PBEsol run on Pt₃Pd [#65] finished: electronic density of states near the Fermi level (within about 0.2 eV) = 1.810 states/eV per atom
PW91 run on rock-salt ZrN, +1% [001] uniaxial strain finished: Fermi-level density of states = 0.342 states/eV per atom, mean Fermi speed = 10.07 10⁵ m/s, energy relative to the unstrained structure = 1.756 meV per atom, σ_uniaxial (tensile > 0) = 4.750 GPa
optB88-vdW run on NaNbO₂ [#166] finished: electronic density of states near the Fermi level (within about 0.2 eV) = 0.360 states/eV per atom
LDA run on CuCoAl [#47], keeping the CuRhAl lattice finished: electronic density of states near the Fermi level (within about 0.2 eV) = 0.658 states/eV per atom, mean Fermi speed = 4.262 10⁵ m/s, largest single-site spin moment (m_max) = 0.000 μB
PBEsol run on Ti₂W₂NiCu₃ [#107] finished: electronic density of states near the Fermi level (within about 0.2 eV) = 1.023 states/eV per atom
r2SCAN run on GeF₂ [#19] (remark: doubtful: it includes the strain energy of another functional's geometry) finished: relative total energy (Pnma phase taken as zero) = -5.01 meV per atom
MS2 run on wurtzite GaP [#186] finished: enthalpy of formation = -0.4 eV per atom [measured: GaP (zincblende, F-43m): formation enthalpy -100.2 kJ/mol (298 K)]
PBEsol run on beta-NaFeO2-type ZnGeN₂, +3% biaxial strain parallel to (001), zero out-of-plane strain (remark: doubtful) finished: average in-plane stress (tensile positive) = 11.58 GPa
PBEsol run on ordered Sc₀.₅In₀.₅N [#160] (remark: doubtful) finished: mean electronic dielectric constant ε∞ = 7.255, long-wavelength index of refraction (isotropic average) = 2.693
r2SCAN run on TiWC [#156] finished: electronic density of states near the Fermi level (within about 0.2 eV) = 0.241 states/eV per atom, mean Fermi speed = 2.320 10⁵ m/s
WC run on IrAsI, two-dimensional crystal, +1.5% equibiaxial in-plane strain finished: electronic density of states near the Fermi level (within about 0.2 eV) = 0.815 states/eV per atom
PBEsol run on TiWRu₂ [#123], -3% equibiaxial strain in (001) finished: strain perpendicular to the (001) plane = 3.874 %
GLLB-SC run on BaCaTi₂O₆ [#123], +4.5% biaxial strain parallel to (110), zero out-of-plane strain finished: me* = 0.84 mₑ
PBEsol run on Hf2ZrCN2 [Imm2] finished: enthalpy of formation = -1.7 eV per atom
PET-MAD-S 1.6 (machine-learned potential) run on Hf₃Nb₂WN₆ [#65], at 20 GPa finished: cell volume per atom = 10 Å³ per atom
PBE run on ordered W₀.₅Mo₀.₅Se₃ [#38] (remark: doubtful: it includes the strain energy of another functional's geometry) finished: enthalpy of formation = 0.0 eV per atom